Simulation summary

hybrid DFT (HSE06) run on ordered AlSb0.125As0.875 in No. 216, point defect C_Sb finished: transition level above valence band (0/-1) = 0.08 eV, transition level below conduction band (0/-1) = 1.61 eV
r²SCAN with HSE06 band edges run on As4CdGa4Se in No. 160, point defect Sm_Cd (remark: 4f levels left out) finished: transition level above valence band (+1/0) = 1.11 eV, transition level below conduction band (+1/0) = 0.00 eV
hybrid DFT (HSE06) run on CaF2 in Fm-3m, S on F's site (remark: further charges may be stable) finished: transition level above valence band (+3/+2) = 2.36 eV, transition level below conduction band (+3/+2) = 7.09 eV, transition level above valence band (+2/+1) = 2.63 eV, transition level below conduction band (+2/+1) = 6.82 eV, transition level above valence band (+1/0) = 3.90 eV, transition level below conduction band (+1/0) = 5.55 eV
r²SCAN with HSE06 band edges run on MgS3Zn2 in No. 44, point defect S_Zn finished: transition level above valence band (+2/+1) = 0.37 eV, transition level below conduction band (+2/+1) = 3.32 eV, transition level above valence band (+1/0) = 0.82 eV, transition level below conduction band (+1/0) = 2.87 eV, transition level above valence band (0/-1) = 1.97 eV, transition level below conduction band (0/-1) = 1.72 eV